Computed values

With r2SCAN+rVV10, we obtain for the 180° domain wall on (010) in polar orthorhombic (Pca21) Hf0.944La0.028Ta0.028O2 (with the tetragonal pattern kept and the polar layers in register, one random arrangement of 216 sites) a d_mean(Hf) inside a domain of 2.147 Å, a d_mean(La) inside a domain of 2.381 Å, a d_mean(Ta) inside a domain of 2.068 Å and a d_mean(Hf) at the domain wall of 2.128 Å.